Formula & System & Functional & Remark & Gibbs energy of activation at 25 °C taken as the largest increase from the reactants or any preceding minimum [kJ mol⁻¹] & Decadic logarithm of the Eyring–Polanyi rate per bond in s⁻¹ at 25 °C with the pre-formed etchant complex at 1 mol dm⁻³ \\
\hline
the aqueous cleavage of the Hf-O bond of Hf(OH)3-OSi(OH)3 (a cluster model of a silicate of Hf) by HCl & 3 further explicit waters, etchant at 1 mol/L, its parts already together, a path on which the metal first binds the new group & ωB97M-V/SMD//B3LYP-D4 & this method missed its lab check; rough, as its top isn't a saddle; the metal has fewer neighbors than in many solids, so may react far more easily than its film; the metal may hold too few waters; ωB97M-V's barriers on metals are below measured ones; forms with a further bridge, which can be much lower, were left out & 75.3 & -0.4 \\